Formula & Space group & Case & Method & Remark & Work function [eV] \\
\hline
PdRh & - & (0001)-oriented film, ~9 Å thick ({0001} of the parent hexagonal lattice), outermost Pd replaced by Ni & LDA & - & 4.73 \\
WNbS₃Se & Pm & nanosheet, 1L nanosheet & r2SCAN+D3(BJ) & doubtful & 5.74 \\
RhCsSe₂(112̄0) surface & R3m & slab thickness = 3.9 Å & PBEsol & - & 2.99 \\
Rh₂YB₂C(100) surface & I4/mmm & slab thickness = 7.5 Å & r2SCAN+SOC & - & 4.33 \\
Pt₈Fe₂Mn(001) surface & C2/m & slab thickness = 11.8 Å & r2SCAN+rVV10 & - & 4.95 \\
Li₂TeI₆ & - & neutral missing Te atom in a sheet, supercell size: 63 atoms & PBEsol & - & 5.67 \\
Sc₆PAs₅(010) surface & C2/m & slab thickness = 11.4 Å & r2SCAN+D3(BJ) & - & 4.26 \\
In₅Te₂SeS₂(112̄0) surface & R3̄m & slab thickness = 6.2 Å & HSE06 & - & 4.71 \\
Rh₂V(100) surface & Pnma & slab thickness = 10.3 Å & v2-sregTM & - & 4.47 \\
HgCd₂O₃(101̄0) surface & R3̄m & slab thickness = 4.9 Å & HSE06 & - & 5.20 \\
IrHgCl₆ & C2 & nanosheet, 1L nanosheet & r2SCAN+D3(BJ) & - & 7.07 \\
Al₄Pt₂Ti(101̄1) surface & R3̄m & slab thickness = 10.9 Å & HSE12s & - & 4.38 \\
Be2Hf & P6/mmm & (11-20) surface, 15.1 Å film & PBEsol & - & 4.27 \\
V₃Ti₂Si₄(100) surface & P2₁/c & slab thickness = 12.1 Å & PBEsol & - & 4.82 \\
Co₂Fe₂Mn₃(112̄0) surface & R3m & slab thickness = 6.0 Å & PBEsol & doubtful & 4.30 \\
Sc2Pd2Ge3 & Cmcm & (110) surface, 7.8 Å film & LDA & - & 3.82 \\
SnAg₄Au & - & (010)-oriented film, ~9 Å thick, indexed on the ordered crystal's axes & LDA & - & 4.68 \\
HgAuS(001) surface & C2/m & slab thickness = 12.9 Å & HSE12 & doubtful & 4.70 \\
AlMnSi(110) surface & I4mm & slab thickness = 8.5 Å & rVV10 & - & 4.53 \\
ScSrSb(100) surface & P4/nmm & slab thickness = 9.0 Å & r2SCAN+SOC & - & 3.26 \\
ZnRhRuTi(110) surface & F4̄3m & slab thickness = 10.6 Å & PBEsol & - & 4.66 \\
CrGe(101̄0) surface & P6/mmm & slab thickness = 14.3 Å & r2SCAN & - & 4.44 \\
Ni₃Sb(111) surface & Pm3̄m & slab thickness = 8.5 Å & r2SCAN & - & 4.62 \\
Al₂Ba₃GeSi & - & (100)-oriented film, roughly 11 angstroms thick, using the ordered phase's crystallographic axes, outermost aluminum atoms replaced by magnesium & r2SCAN & - & 2.90 \\